Computed values

Within rev-vdW-DF2//r2SCAN+rVV10, an inhibitor layer of isopropanol (bound by iPrOH → C3H7O* + ½ H2) on bare Ru(0001) (1.57 nm² cell) (remark: r2SCAN+rVV10 missed its lab check on layers' densities and losses) is found to have a reaction energy per additional molecule on increasing the coverage from 0 to 0.6 nm⁻² of -1.09 eV, a reaction energy per additional molecule on increasing the coverage from 0.6 to 1.3 nm⁻² of -1.06 eV, a reaction energy per additional molecule on increasing the coverage from 1.3 to 1.9 nm⁻² of -1.00 eV, a reaction energy per additional molecule on increasing the coverage from 1.9 to 2.5 nm⁻² of -1.02 eV, a reaction energy per additional molecule on increasing the coverage from 2.5 to 3.2 nm⁻² of -0.84 eV and a reaction energy per additional molecule on increasing the coverage from 3.2 to 3.8 nm⁻² of -0.65 eV.
An inhibitor layer of (diethylamino)trimethylsilane (bound by SiMe3(NEt2) → SiC7H18N* + ½ H2) on clean Cu(111) surface (1.48 nm² cell) was studied in rev-vdW-DF2//r2SCAN+rVV10 (remark: r2SCAN+rVV10 missed its lab check on layers' densities and losses; this layer may not form), where its reaction energy per additional molecule on increasing the coverage from 0 to 0.7 nm⁻² equals -0.07 eV.
Within BEEF-vdW on rev-vdW-DF2 geometries, an ordered monolayer of the aminosilane C16H21NSi (O-H* + R-SiMe2(NMe2) → O-SiMe2R* + HNMe2, R = biphenyl-4-yl) on (0001)-oriented α-Al2O3 with a hydroxylated surface (15.3 bridging OH sites/nm²) (remark: not checked against measurements; a small difference, which magnifies errors; at one density or more, includes a rearrangement of the surface) is found to have a grafting energy per additional molecule between grafting densities of 2.56 and 3.41 nm⁻² (negative = favourable) of 0.8 eV.
Within optB88-vdW on rev-vdW-DF2 geometries, an ordered monolayer of the carboxylic acid C9H18O2 (R-COOH → RCOO* + ½ H2, R = octyl) on bare Mo(110) surface (remark: not checked against measurements; a small difference, which magnifies errors; at one density or more, a carboxylate has bent over, and binds through its carbon too) is found to have a grafting energy per additional molecule between grafting densities of 3.58 and 4.09 nm⁻² (negative = favourable) of -2.8 eV and a grafting energy per additional molecule between grafting densities of 4.09 and 4.77 nm⁻² (negative = favourable) of -3.2 eV.
Within BEEF-vdW on rev-vdW-DF2 geometries, an ordered monolayer of the thiol C6H5F9S (R-SH → RS* + ½ H2, R = 1H,1H,2H,2H-perfluorohexyl) on bare Ag(111) (remark: not checked against measurements; without the metal adatoms that real thiolates bind; a small difference, which magnifies errors) is found to have a grafting energy per additional molecule between grafting densities of 2.32 and 2.78 nm⁻² (negative = favourable) of -1.0 eV and a grafting energy per additional molecule between grafting densities of 2.78 and 3.47 nm⁻² (negative = favourable) of -1.0 eV.
Within optB88-vdW on rev-vdW-DF2 geometries, an ordered monolayer of the phosphonic acid C8H19O3P (R-PO(OH)2 → RPO3H* + ½ H2, R = octyl) on bare W(110) (remark: not checked against measurements; a small difference, which magnifies errors) is found to have a grafting energy per additional molecule between grafting densities of 3.54 and 4.04 nm⁻² (negative = favourable) of -3.7 eV and a grafting energy per additional molecule between grafting densities of 4.04 and 4.72 nm⁻² (negative = favourable) of -4.7 eV.
Within HSE06-D3(BJ)//r2SCAN+rVV10, an inhibitor layer of benzotriazole (bound by benzotriazole + OH* → C6H4N3* + H2O) on amorphous SiO2 surface bearing 4.1 OH groups per nm² (1.45 nm² cell) (remark: r2SCAN+rVV10 missed its lab check on layers' densities and losses; one patch of a glass that a learned potential made; the full layer is unfavourable at 200 °C and 100 Pa; the slab has a lower form) is found to have a reaction energy per additional molecule on increasing the coverage from 1.4 to 2.1 nm⁻² of 0.50 eV and a reaction energy per additional molecule on increasing the coverage from 2.1 to 2.8 nm⁻² of 0.73 eV.
An inhibitor layer of butanethiol (bound by BuSH + F* → C4H9S* + HF) on F-terminated amorphous HfO2 (6.7 F nm⁻²) (1.19 nm² cell) was studied in r2SCAN+rVV10 (remark: this method missed its lab check on layers' densities and losses; one patch of a glass that a learned potential made; sensitive to the site; the full layer is unfavourable at 200 °C and 100 Pa; the slab has a lower form; this layer may not form), where its reaction energy per additional molecule on increasing the coverage from 3.3 to 4.2 nm⁻² equals 0.74 eV and its reaction energy per additional molecule on increasing the coverage from 4.2 to 5 nm⁻² equals 1.33 eV.
Within rev-vdW-DF2, an ordered monolayer of the phosphonic acid C12H27O3P (R-PO(OH)2 → RPO3H* + H*, R = dodecyl, H* on a surface anion) on bare anatase TiO2(101) slab (remark: not checked against measurements; a small difference, which magnifies errors; at one density or more, protons moved, so the layer isn't quite the equation's product) is found to have a grafting energy per additional molecule between grafting densities of 3.45 and 5.17 nm⁻² (negative = favourable) of -2.3 eV.
Within rev-vdW-DF2//r2SCAN+rVV10, an inhibitor layer of aniline (bound by aniline → C6H6N* + H*, opening a bond of the surface) on silicon (100) surface, 2×1 dimer reconstruction, with one hydrogen atom on each dimer atom (1.18 nm² cell) (remark: r2SCAN+rVV10 missed its lab check on layers' densities and losses; this layer may not form) is found to have a reaction energy per additional molecule on increasing the coverage from 0 to 0.8 nm⁻² of -0.56 eV, a reaction energy per additional molecule on increasing the coverage from 0.8 to 1.7 nm⁻² of -0.86 eV, a reaction energy per additional molecule on increasing the coverage from 1.7 to 2.5 nm⁻² of -0.35 eV and a reaction energy per additional molecule on increasing the coverage from 2.5 to 3.4 nm⁻² of -0.43 eV.
An ordered monolayer of the phosphonic acid C6H6F9O3P (R-PO(OH)2 → RPO3H* + H*, R = 1H,1H,2H,2H-perfluorohexyl, H* on a surface anion) on pristine (111) face of Cu2O was studied in BEEF-vdW on rev-vdW-DF2 geometries (remark: not checked against measurements; a non-stoichiometric surface may be more stable; a small difference, which magnifies errors; at one density or more, a proton has passed between the heads, so the equation gives their average form; at one density or more, includes a rearrangement of the surface; at one density or more, protons moved, so the layer isn't quite the equation's product), where its grafting energy per additional molecule between grafting densities of 1.61 and 2.15 nm⁻² (negative = favourable) equals -2.4 eV.
An ordered monolayer of the thiol C4H10S (R-SH → RS* + ½ H2, R = butyl) on pristine (100) face of TiN was studied in BEEF-vdW on rev-vdW-DF2 geometries (remark: not checked against measurements; a small difference, which magnifies errors), where its grafting energy per additional molecule between grafting densities of 3.20 and 3.74 nm⁻² (negative = favourable) equals -0.2 eV and its grafting energy per additional molecule between grafting densities of 3.74 and 4.48 nm⁻² (negative = favourable) equals -1.3 eV.
Within optB88-vdW on rev-vdW-DF2 geometries, an ordered monolayer of the carboxylic acid C9H18O2 (R-COOH → RCOO* + H*, R = octyl, H* on a surface anion) on bare monoclinic ZrO2(-111) (remark: not checked against measurements; a small difference, which magnifies errors) is found to have a grafting energy per additional molecule between grafting densities of 2.25 and 4.51 nm⁻² (negative = favourable) of -2.4 eV.
An inhibitor layer of ethanol (bound by EtOH + OH* → C2H5O* + H2O) on amorphous WO3 with an OH density of 4.1 nm⁻², as a model of native W oxide (1.46 nm² cell) was studied in r2SCAN+rVV10 (remark: this method missed its lab check on layers' densities and losses; another form might fill its gaps; one patch of a glass that a learned potential made; this layer may not form), where its reaction energy per additional molecule on increasing the coverage from 2.7 to 3.4 nm⁻² equals 0.00 eV and its reaction energy per additional molecule on increasing the coverage from 3.4 to 4.1 nm⁻² equals 0.23 eV.
Within r2SCAN+rVV10, an inhibitor layer of acetic acid (bound by AcOH → C2H3O2* + ½ H2) on bare Co(0001) (1.47 nm² cell) (remark: this method missed its lab check on layers' densities and losses) is found to have a reaction energy per additional molecule on increasing the coverage from 4.8 to 5.4 nm⁻² of -1.34 eV, a reaction energy per additional molecule on increasing the coverage from 5.4 to 6.1 nm⁻² of -1.24 eV, a reaction energy per additional molecule on increasing the coverage from 6.1 to 6.8 nm⁻² of -0.90 eV and a reaction energy per additional molecule on increasing the coverage from 6.8 to 7.5 nm⁻² of 0.03 eV.
An inhibitor layer of iodoethane (bound by EtI + H* → C2H5* + HI) on non-crystalline Si3N4 with 4.3 surface NH2 and 4.3 surface NH per square nanometer (1.16 nm² cell) was studied in r2SCAN+rVV10 (remark: this method missed its lab check on layers' densities and losses; one patch of a glass that a learned potential made; the slab has a lower form; this layer may not form), where its reaction energy per additional molecule on increasing the coverage from 0 to 0.9 nm⁻² equals 0.18 eV, its reaction energy per additional molecule on increasing the coverage from 0.9 to 1.7 nm⁻² equals 0.23 eV, its reaction energy per additional molecule on increasing the coverage from 1.7 to 2.6 nm⁻² equals 0.26 eV, its reaction energy per additional molecule on increasing the coverage from 2.6 to 3.4 nm⁻² equals 0.22 eV and its reaction energy per additional molecule on increasing the coverage from 3.4 to 4.3 nm⁻² equals 0.17 eV.